* Ag1 Au2 [Immm]: r2SCAN meta-GGA formation energy -0.06 eV/atom
* Al1 Ge1 Hf1 Zn1 [Pmmm]: r2SCAN meta-GGA formation energy -0.29 eV/atom